First-principles data

Ag2F3 (C2/c)
functional: r²SCAN
band gap pressure coefficient: -48.2 meV/GPa
computed slope of Eg versus the natural logarithm of volume: 1.98 eV
computed hydrostatic deformation potential of the lowest direct gap (dE/d ln V): 1.06 eV
slope of ln(magnetic moment) vs. ln(volume): -0.23
bulk modulus (K): 41.0 GPa

Ba6Ni5O15 (R32)
functional: HSE
computed band-gap energy: 2.5 eV

InSr2SbSe5 (Cmc21, #36)
functional: r2SCAN+rVV10
cell volume per atom: 28 Å3/atom

Ga2Sc6CN (Fm-3m, #225)
functional: r²SCAN
colour parameter L*: 75
color coordinate a*: 6
b*: -6
CIE 1976 a,b chroma: 9

C5H10CuO6 (P21)
functional: r2SCAN+rVV10
magnetisation μ0M: 0.065 T

Na2Se·5H2O (Cmcm, #63)
functional: r2SCAN+rVV10
density of states effective mass of holes: 12 m_0
effective density of states for holes at room temperature: 9.8e+20 per cm³
energy separation ΔE to the next valence band: 0.00 eV

C13H19ClGeN2 (P-1, #2)
functional: r2SCAN+rVV10 shifted to the HSE06 gap
index of refraction at 589 nm for light polarized 45° from the c-axis: 1.73
index of refraction at 49° to the a-axis for a wavelength of 589 nm: 2.02
n (λ = 589 nm, E at 30° to b): 2.36

MnRhTe4 (P2/m)
functional: r2SCAN+rVV10
partial DOS of Mn 3d states at EF per eV and Mn atom: 0.16
partial DOS of Rh 4d states at EF per eV and Rh atom: 0.28
partial DOS of Te 5s states at EF per eV and Te atom: 0.009
partial DOS of Te 5p states at EF per eV and Te atom: 0.39

MoHgCsCl6 (P312, #149)
functional: HSE
computed smallest direct gap: 3.00 eV

ZrCuRbS3 (Cmcm, #63)
functional: r²SCAN
stiffness coefficient c44: 15.4 GPa
stiffness coefficient c55: 35.3 GPa
stiffness coefficient c66: 22.0 GPa

SnLiS2 (R-3m, #166)
functional: r²SCAN
5s-projected electron count per Sn site in the occupied bands: 1.6
barycentre of the filled part of the Sn 5s band referenced to the Fermi energy: -6.51 eV
5p-projected electron count per Sn site in the occupied bands: 1.8
3p-projected electron count per S site in the occupied bands: 4.8
barycentre of the filled part of the S 3p band referenced to the Fermi energy: -3.53 eV

CuRa2Cl6 (P21/c, #14)
functional: r2SCAN+rVV10
average electron effective mass: 33.00 m_0

C28H20N6 (P-1, #2)
functional: r2SCAN+rVV10
E above hull: 272 meV atom⁻¹
cohesive energy: 5.30 eV/atom
density: 1.36 g/cm³

NaSrVO4 (P21/c)
functional: r²SCAN
electron effective mass along the a axis: 7.6 m_0
electron effective mass me* along the b direction: 22 m_0
effective electron mass along c*: 30 m_0

Al4Pr3Si6 (P-3m1, #164)
functional: r²SCAN
partial DOS of Pr 5d states at EF per eV and Pr atom: 0.56
partial DOS of Al 3p states at EF per eV and Al atom: 0.10
partial DOS of Si 3p states at EF per eV and Si atom: 0.15

NpAc3O7 (Cmcm, #63)
functional: r²SCAN
m*_DOS (electrons): 5.2 m_0
300 K effective density of conduction-band states NC: 3e+20 per cm³
splitting between the lowest CB and the next like-spin CB: 0.01 eV
ΔE from CBM to opposite-spin CBM: 0.47 eV
hole effective mass: 5.6 m_0
density of states effective mass of holes: 3.0 m_0